Calculated properties

Within PBEsol + transition-state theory with r²SCAN vibrations, W5Si3 (I4/mcm) (0.2 at.% excess W) (remark: the same calculation in r2SCAN missed its lab check on diffusion in compounds; leaves out a mechanism that could be faster; a lower path may exist) is found to have an E_a of W net-transport diffusivity (not tracer) at 300 °C, ∥ c of 3.60 eV, a log10 D_W (cm²/s) at 100 °C, ∥ c, net transport, not tracer of -49.3, a log10 D_W (cm²/s) at 300 °C, ∥ c, net transport, not tracer of -32.3 and a log10 D_W (cm²/s) at 400 °C, ∥ c, net transport, not tracer of -27.6.